- Ba<sub>4</sub>PdZn<sub>3</sub> (space group Pmm2), neutral vacant Zn site (site 1 of 3), 32-atom supercell, referenced to the pure elements: r2SCAN+SOC (remark: doubtful: it includes the strain energy of another functional's geometry) defect formation energy 0.59 eV
- Rh2Co3 (space group P-6m2): v2-sregTM near-Fermi-level density of states (DOS, window half-width ≈ 0.4 eV) 1.121 states/eV per atom, spin polarization near the Fermi level -24.75 %, maximum local spin moment 1.822 μB
- Zn₄SSeTe₂ (space group Amm2): r²SCAN (remark: doubtful: it includes the strain energy of another functional's geometry) E<sub>form</sub> -0.69 eV atom⁻¹
- Mg<sub>7</sub>Pt<sub>2</sub>Au<sub>2</sub> (space group Imm2), Li substituting for Mg (next to 1 Au, 8 Mg and 3 Pt), 4.76% Li doping: r²SCAN unit-cell parameter a 4.277 Å, b-axis length 12.57 Å, cell parameter along the c axis 7.347 Å, average distance from the dopant site to its 12 nearest neighbors 2.918 Å, relative change in mean atomic volume -1.093 %
- HfSn<sub>4</sub>S<sub>9</sub>Se (space group Cm), 2D form, 2 ML: r2SCAN+D3(BJ)-ATM IP 6.51 eV
- Ca<sub>6</sub>Zn<sub>5</sub>Ga (space group Cmmm), (010)-oriented surface, 15.3 Å thick film: PBEsol workfunction 3.11 eV
- K<sub>2</sub>CuNbSe<sub>4</sub> (space group Fddd): PBEsol E<sub>form</sub> -0.91 eV atom⁻¹
- A15 Mo<sub>3</sub>Ir: r2SCAN+SOC near-Fermi-level density of states (DOS, window half-width ≈ 0.4 eV) 1.049 states/eV per atom